[r2SCAN] MnP-type ZrTe [Pnma], (110) surface, 6.7 Å film (remark: doubtful: the cells may differ in a second way, such as a distortion that only some of them made, so their differences needn't come from the stated change): distance between the film's outermost nuclei = 7.061 Å
[HSE06] RuSr₂H₆ [No. 225], (111) facet, 13.0 Å film: distance between the film's outermost nuclei = 10.75 Å, shortest distance between two atoms = 1.716 Å
[r2SCAN] Ni₂PtSi₃ [No. 160], (11-20) facet, 5.6 Å film (remark: doubtful: the cells may differ in a second way, such as a distortion that only some of them made, so their differences needn't come from the stated change): distance between the film's outermost nuclei = 3.782 Å
[HSE06] SrHOBr [No. 186], (11-20) facet, 4.1 Å film: distance between the film's outermost nuclei = 2.752 Å, shortest distance between two atoms = 0.958 Å
[r2SCAN] NaH [Fm-3m], (001) surface, 7.2 Å film: distance between the film's outermost nuclei = 4.793 Å
[HSE06] PdBa₂PH [No. 11], (010) facet, 8.8 Å film: distance between the film's outermost nuclei = 7.624 Å, shortest distance between two atoms = 1.666 Å
[r2SCAN] dhcp FeH [No. 194], (11-20) facet, 3.9 Å film: distance between the film's outermost nuclei = 2.454 Å, shortest distance between two atoms = 1.805 Å
[HSE06] ZnCaAsH [No. 166], (11-20) facet, 4.1 Å film: distance between the film's outermost nuclei = 2.389 Å, shortest distance between two atoms = 1.675 Å
[PBEsol] HgMgS₂ [No. 8], (010) facet, 9.4 Å film (remark: doubtful: the cell's symmetry or starting geometry may have kept it from a lower structure): distance between the film's outermost nuclei = 8.004 Å
[r2SCAN] CuAu-type IrNb, (101) facet, 6.9 Å film (remark: doubtful: the cell's symmetry or starting geometry may have kept it from a lower structure): distance between the film's outermost nuclei = 4.734 Å, shortest distance between two atoms = 2.636 Å
[HSE06] K2HSBr [P21/m], (010) surface, 7.2 Å film: distance between the film's outermost nuclei = 5.662 Å, shortest distance between two atoms = 1.345 Å
[HSE06] KHI₂ [No. 140], (100) facet, 3.9 Å film: distance between the film's outermost nuclei = 2.160 Å, shortest distance between two atoms = 1.911 Å